LiZr2RhIrCuSn2 (R3m) / perturbation theory (r2SCAN) / ε∞ (AMSET input) 21.7